Task: estimate the r²SCAN result for atacamite (Cu2(OH)3Cl).
Answer: electron density of states mass 6.9 m_e, effective density of conduction states at 300 K 4.5e+20 per cm³, distance to the next conduction band of its spin 0.00 eV, hole mass 7.3 m_e, hole density of states mass 11 m_e and effective density of valence states at 300 K 8.7e+20 per cm³

Task: estimate the r²SCAN result for ZrBe13 (Fm-3c).
Answer: states at the Fermi level 0.19 per eV per atom

Task: estimate the r²SCAN result for HfNb11 (Cmmm).
Answer: states at the Fermi level per eV per atom of its element (Hf 5d) 1.27 and states at the Fermi level per eV per atom of its element (Nb 4d) 1.19

Task: estimate the r²SCAN+U result for BiCrF5 (C2/c).
Answer: electrons per atom (filled shells, F 2p) 5.6 and band centre from the valence band top (filled shells, F 2p) -5.84 eV

Q: What does r²SCAN+rVV10 give for KTlBeCl4 (P2_1/m)?
A: The electron mass (along b) is 1.4 m_e, the electron mass (at 13° from [101]) is 2.4 m_e and the electron mass (at 8° from [10−1]) is 3.3 m_e.

Q: What does r²SCAN+U+rVV10 give for Co3TeO8 (R-3m)?
A: The reflectance (450 nm) is 23 %, the reflectance (550 nm) is 18 %, the reflectance (633 nm) is 18 % and the reflectance (650 nm) is 17 %.

Q: What does r²SCAN+rVV10 give for Cs3Ag2HgCl9 (P-3m1)?
A: The interband ε2 (0.5 eV) is 20, the interband ε2 (0.75 eV) is 6.8, the interband ε2 (1 eV) is 2.2, the interband ε2 (1.25 eV) is 0.90, the interband ε2 (1.5 eV) is 1.4 and the interband ε2 (2 eV) is 0.76.

Q: What does r²SCAN give for Rh5PdGa6 (Immm)?
A: The reflectance (450 nm) is 44 %, the reflectance (550 nm) is 43 %, the reflectance (633 nm) is 45 % and the reflectance (650 nm) is 46 %.

Q: What does r²SCAN give for Ca3Cu2Ge4 (C2/m)?
A: The colour CIELAB (L*) is 70, the colour CIELAB (a*) is 2, the colour CIELAB (b*) is -8 and the colour CIELAB (C*) is 9.

Q: What does r²SCAN+U shifted to the HSE06 gap give for MgMnO2 (P2_1/m)?
A: The refractive index at long wavelengths is 1.89, the electronic permittivity is 3.58, the refractive index at 589 nm is 1.93, the birefringence at long wavelengths is 0.021, the birefringence at 589 nm is 0.024 and the Abbe number is 37.

Q: What does r²SCAN give for Cu2AgZn (Pmmn)?
A: The states at the Fermi level is 0.25 per eV per atom.

Task: estimate the r²SCAN+U result for BiVO3F (P21/c).
Answer: energy of formation -2.24 eV/atom